First-principles data

With r2SCAN, with a core hole, we obtain for InWO4 in Pnma (element: In) an average In 3d5/2 binding energy (core-hole method) of 443.58 eV and a range of In 3d5/2 core-level binding energies across sites of 0.07 eV.